Task: estimate the r2SCAN+rVV10 result for tetrakis(dimethylamido)molybdenum adsorbed on a full inhibitor layer of acetic acid (bound by AcOH + OH* → C2H3O2* + H2O; 3.4 per nm²), less one molecule per cell, on amorphous SiO2 with 4.1 OH/nm² (1.45 nm² cell) (remark: not checked against measurements; one patch of a glass that a learned potential made; the slab has a lower form).
Answer: molecular adsorption energy (negative if bound) -0.74 eV

Task: estimate the optB88-vdW//r2SCAN+rVV10 result for H2 adsorbed on a-Si3N4 with chemisorbed WCl4 (NH2: 4.3 nm⁻², NH: 4.3 nm⁻², formed via N-H* + WCl5 → N-WCl4* + HCl) (1.16 nm² cell) (remark: not checked against measurements; one patch of a glass that a learned potential made; the slab has a lower form).
Answer: molecular adsorption energy (negative if bound) -0.05 eV

Task: estimate the optB88-vdW//r2SCAN+rVV10 result for HfI4 adsorbed on clean W(110) (1.13 nm² cell) (remark: not checked against measurements).
Answer: molecular adsorption energy (negative if bound) -4.64 eV

Q: What does r2SCAN+rVV10 give for Mo(C6H6)2 adsorbed on a full inhibitor layer of acetylacetone (enol) (bound by Hacac + OH* → C5H7O2* + H2O; 3.6 per nm²), less one molecule per cell, on amorphous Al2O3 with 7.2 OH per nm² (1.11 nm² cell) (remark: not checked against measurements; a structure isn't fully relaxed; one patch of a glass that a learned potential made; the slab has a lower form)?
A: The molecular adsorption energy (negative if bound) is -0.55 eV.